DFT results

At the r2SCAN on HSE06 geometries level, an aluminum–niobium defect pair (Al(Hf)–Nb(Hf)) in monoclinic hafnia (space group P21/c) (charge -1, spin 1/2, about C1 symmetry, nucleus: Nb with 7 O at 2.02 to 2.25 Å, part of the defect and with the most spin) (remark: not checked against measurements) shows a ⁹³Nb NQCC of 107 MHz.
At the PBEsol on HSE06 geometries level, Nb on Zr's site next to Y on Zr's site in monoclinic ZrO2 (space group P21/c) (charge +1, spin 1/2, about C1 symmetry, nucleus: Nb with 7 O at 1.89 to 2.28 Å, part of the defect, 3.69 Å from the atom with the most spin) (remark: not checked against measurements; the sign means little, as η is near 1) shows a ⁹³Nb NQCC of -68.8 MHz.